## Pt2Cu3Ag3 (space group Fmmm)
hybrid DFT (HSE06) results
remark: doubtful: the cell and its end members may not have kept one structure
E_mix (ref. PtCu3 and PtAg3, both Pm-3m): 61.75 meV atom⁻¹